{"formula": "short-circuited W(110)/Pca2_1-Hf0.5Zr0.5O2(001)/W(110) heterostructure", "case": "8 cation planes thick, ordered alloy, bcc W strained to fit the film, abrupt single-domain model, polarization counted from cubic fluorite, with Hf in place of all the outermost cations at its top interface", "xc": "RPBE on r2SCAN+rVV10 geometries", "remark": "not checked against measurements; such voltages were far off in lab checks, mostly with the wrong sign", "built-in potential difference at zero D field (electron SBH, top minus bottom) [V]": -0.06}